gas-phase EI fragmentation pathway HfBr$_2$ + e⁻ → HfBr + Br⁺ + 2e⁻
functional: CCSD(T)//ωB97X-D3(BJ)
remark: not checked against measurements; includes a large, rough spin-orbit shift
thermochemical threshold at 0 K: 16.18 eV

the gas-phase dissociative electron attachment e⁻ + Ir(thd) → Ir + thd⁻, thd: 2,2,6,6-tetramethyl-3,5-heptanedionato
functional: B2GP-PLYP-D3(BJ)//ωB97X-D3(BJ)
remark: not checked against measurements; includes a large, rough spin-orbit shift
thermochemical threshold at 0 K: 0.61 eV

gas-phase EI fragmentation pathway MoH$_2$F$_2$ + e⁻ → MoHF$_2$ + H⁺ + 2e⁻
functional: r2SCAN-D4//ωB97X-D3(BJ)
remark: not checked against measurements; a ground state's spin is unsure
thermochemical threshold at 0 K: 16.25 eV

the gas-phase dissociative electron attachment e⁻ + CCl2Br → CClBr + Cl⁻
functional: r2SCAN-D4//ωB97X-D3(BJ)
remark: not checked against measurements
thermochemical threshold at 0 K: -0.48 eV

e + TaCl$_2$Br → Cl + TaClBr+ + 2e (dissociative ionization, gas phase)
functional: PBE0-D3(BJ)//ωB97X-D3(BJ)
remark: not checked against measurements; a ground state's spin is unsure
thermochemical threshold at 0 K: 12.39 eV

the gas-phase dissociative ionization e⁻ + WSCl4 → WSCl3 + Cl⁺ + 2 e⁻
functional: PBE0-D3(BJ)//ωB97X-D3(BJ)
remark: not checked against measurements
thermochemical threshold at 0 K: 15.91 eV

gas-phase dissociative ionization e⁻ + In(OiPr)3 → In(OiPr)2⁺ + OiPr + 2 e⁻
functional: ωB97M-V//ωB97X-D3(BJ)
remark: not checked against measurements
thermochemical threshold at 0 K: 10.00 eV

the gas-phase dissociative electron attachment e⁻ + HfCpH2 → HfH2 + Cp⁻
functional: B2GP-PLYP-D3(BJ)//ωB97X-D3(BJ)
remark: not checked against measurements
thermochemical threshold at 0 K: 3.14 eV